| Formula | System | Functional | Remark | Result |
|---|---|---|---|---|
| amorphous HfO2 with 6.7 OH/nm² | reaction O-H* + HfCp(NMe2)3 → O-Hf(C5H5)(NMe2)2* + HNMe2 (HfCp(NMe2)3 = (cyclopentadienyl)tris(dimethylamido)hafnium) at a full inhibitor layer of trimethoxy(propyl)silane (bound by Si(nPr)(OMe)3 + H* → SiC5H13O2* + CH4O; 2.5 per nm²), less one molecule per cell,, at a gas pressure of 10 Pa, in a 1.19 nm² simulation cell | transition-state theory on rev-vdW-DF2//r²SCAN+rVV10 | not checked against measurements; one patch of a glass that a learned potential made; with estimated vibrations | Arrhenius parameter E_a for the rate constant from the adsorbed state at 250 °C 1.60 eV; log k (base 10, k in s⁻¹) for the surface reaction from the adsorbed state at 250 °C -5.5; log10(k_rev/s⁻¹) at 250 °C 9.6; log10 γ (γ = reaction probability per collision) at 250 °C -16.7 |
| CH2C(C)C(CH)CH2* + O* -> CH2C(C)C(C)CH2* + OH* on Ru (10-15) | - | harmonic transition-state theory on optB88-vdW//rev-vdW-DF2 | the same calculation in rev-vdW-DF2 missed its lab check on barriers | lg(k_f/s⁻¹) at 200 °C, site-normalised, unit coverages -1.8; lg(k_f/s⁻¹) at 300 °C, site-normalised, unit coverages 0.8; lg(k_f/s⁻¹) at 400 °C, site-normalised, unit coverages 2.7; log10 of the reverse rate constant in s⁻¹ at 300 °C, per site at unit coverages 0.4 |
| amorphous indium gallium zinc oxide with an atomic ratio of In:Ga:Zn = 5:1:6 | O atom (bonded to 1 Ga and 3 Zn; to 1 Ga and 2 Zn without the defect; 3.70 Å from the defect) at an O vacancy (charge +2; the missing O was bonded to 1 In and 3 Zn; nearest metals Zn at 1.8 Å, Zn at 2.4 Å, Zn at 2.5 Å, Zn at 2.9 Å and In at 3.2 Å) | r2SCAN | not checked against measurements; a learned potential made the glass; without the cell's charged background, about 0.2 eV higher per unit of positive charge; with the core hole its sign may differ | initial-state O 1s core-level shift (CLS) from the mean O binding energy in the defect-free film -0.02 eV; initial-state O 1s core-level binding energy shift relative to the same atom in the defect-free structure 0.19 eV |
| bixbyite In2O3 | defect pair of a substitutional C impurity at the O site and a substitutional C impurity at the O site (CO–CO), charge +2, atom: In with 4 O at 2.10 to 2.15 Å and 2 C at 2.27 Å, 2.3 Å from the defect | HSE06 ΔSCF on r²SCAN geometries | such values missed their lab check, which had only other elements | ΔE_B(In 3d) relative to the same site in the perfect lattice 1.12 eV; In 3d core-level shift with respect to the site-averaged pristine bulk value 1.14 eV |
| CH2CNHCH2(ads) on Co(0001) | - | rev-vdW-DF2 | - | minimum adsorbate–surface C–Co distance 1.92 angstrom; minimum adsorbate–surface N–Co distance 2.03 angstrom; longest C-H bond length in the adsorbate 1.13 angstrom; C–C bond length in the adsorbate 1.43 angstrom; longest C-N bond length in the adsorbate 1.45 angstrom; internal N-H bond length of the adsorbate 1.03 angstrom |
| Si dangling bond (three O back bonds) near the interface of SiO2 with the polar faces of 4H-SiC | 4.6 Å into the amorphous SiO2 from interface 1, the Si face, (0001), of 4H-SiC against SiO2, total charge +1, reaction: Si-H + H on an anion → bare Si + H2 | HISS | one path at one site in one model; the bonds that change differ from those named; the same calculation in HSE06 missed its lab check | energy of the initial state relative to the neutral dangling bond alone, H2 in the gas and a hole at the valence edge of 4H-SiC -2.89 eV; energy of the transition state relative to the neutral dangling bond alone, H2 in the gas and a hole at the valence edge of 4H-SiC -1.61 eV; energy of the final state relative to the neutral dangling bond alone, H2 in the gas and a hole at the valence edge of 4H-SiC -2.42 eV |
| tetragonal polymorph of ZrO2 (P42/nmc) | on a (111) polar-phase template at +1% epitaxial strain, each phase in its own minimum-energy orientation | LDA | the same calculation in r2SCAN+rVV10 missed its lab check | mean static dielectric constant at fixed strain 43.4; static κ normal to the film at fixed strain, fourfold axis about 55° off the film normal 35.8; minimum principal static dielectric constant (clamped, constant strain) 19.5; middle principal static relative permittivity at fixed strain 47.7; maximum principal static dielectric constant, strain-clamped 63.0 |
| amorphous Al2O3 with 7.2 OH per nm², carrying the product of O-H* + RuO4 → O-RuO3(OH)* | H2 adsorbed, lateral cell area: 1.11 nm² | HSE06-D3(BJ)//r²SCAN+rVV10 | not checked against measurements; its electronic state is in doubt; one patch of a glass that a learned potential made; the slab has a lower form | molecular ΔE_ads (negative for binding) -0.13 eV |
| SiH3⁻ + VCl3 fragmentation channel in DEA to gaseous V(SiH3)Cl3 | - | r²SCAN-D4//ωB97X-D3(BJ) | not checked against measurements | 0 K thermochemical limit for the reaction 0.23 eV |
| beta-Si3N4 | defect pair of a substitutional P impurity at the Si site and a substitutional P impurity at the Si site (PSi–PSi), energetically preferred configuration in each charge state | r2SCAN | the pair may not be bound; not checked against measurements | min eig(P_ij), elastic dipole tensor, q = +2, E_F − E_VBM = 0 (positive for expansion) -11.6 eV; intermediate principal double-force moment of the defect (elastic dipole, positive = expansive), charge +2, Fermi level at the top of the valence band -8.5 eV; highest principal component of the elastic dipole tensor, P_max (charge state +2, Fermi level at the valence band maximum, positive for expansion of the host) -7.0 eV |
| adsorbate-free Al (111) facet | surface Al atom (bonded to 9 Al, and to C of the adsorbate; 0.1 Å above the adsorbate-free surface's top heavy atom; one of 3 alike) beside reacted CF2 (split into CF (on Al) and F (on Al)), θ = 0.91 nm⁻² | r²SCAN ΔSCF on r²SCAN+rVV10 geometries | its lab check passed, but had no case like this; other products may be lower | Al 2p3/2 binding energy (referenced to the Fermi level, calibrated to one measured line) 72.53 eV; ΔE_B(Al 2p3/2) relative to the substrate line -0.12 eV; Al 2p3/2 XPS shift due to initial-state effects, measured from the substrate's own peak -0.19 eV; final-state contribution to the Al 2p3/2 core-level shift relative to the substrate peak 0.07 eV |
| low quartz (SiO2) | defect pair of a substitutional C impurity at the Si site and a substitutional As impurity at the Si site (CSi–AsSi), defect charge of +1 | r2SCAN | - | QTAIM charge of a single O atom 3.3 Å away from the defect centre -1.38 e; QTAIM charge of a single Si atom 3.5 Å away from the defect centre 3.24 e; QTAIM charge of a single Si atom 3.6 Å away from the defect centre 3.23 e; QTAIM charge of a single Si atom 3.9 Å away from the defect centre 3.23 e; QTAIM charge of a single Si atom 4.0 Å away from the defect centre 3.23 e; QTAIM charge of a single O atom 4.8 Å away from the defect centre -1.62 e |
| wurtzite GaN with Mg on 4.17% of the cation sites and Hf on 4.17% of the cation sites | stress-free, one quasi-random Ga44Mg2Hf2N48 cell, single domain | PBEsol | not checked against measurements | piezoelectric tensor component e33 0.90 C m⁻²; piezoelectric tensor component e31 -0.45 C m⁻²; piezoelectric tensor component e15 -0.29 C m⁻²; e31,f -0.70 C m⁻² |
| Si | defect pair of interstitial Cu and Zn at a substitutional site (Cu_i–Zn_Si), charge +1, spin 1, about C3v symmetry, nucleus: Cu with 1 Zn at 2.34 Å and 6 Si at 2.55 to 2.58 Å, part of the defect, 2.58 Å from the atom with the most spin | r²SCAN on HSE06 geometries | not checked against measurements; the ground state is unsure; probably depends on the cell's size | nuclear quadrupole coupling constant e²qQ/h of ⁶³Cu -0.56 MHz |
| MoO2(acac)2 adsorbed on Mo(110) precovered with 24.0 B per nm² | 1.75 nm² cell, acac: acetylacetonate | rev-vdW-DF2 | this method missed its lab check on clean surfaces; a ligand has nearly left the adsorbed molecule; the search may have missed a lower arrangement of the layer | adsorption energy E_ads (negative = bound) -2.97 eV |
| AlN | interstitial Ca diffusion, path: the lowest for long-range travel within one plane, charge +2 | HSE06 | not checked against measurements | lowest eigenvalue of the saddle-point elastic dipole tensor relative to the orientation-averaged ground state (positive for lattice expansion) -6.7 eV; intermediate principal value of the saddle-point elastic dipole tensor relative to the orientation-averaged ground state (positive = expansive) -6.7 eV; maximum eigenvalue of the elastic dipole difference P_saddle − ⟨P_gs⟩, with ⟨ ⟩ the average over orientations (positive = expansive) 7.7 eV |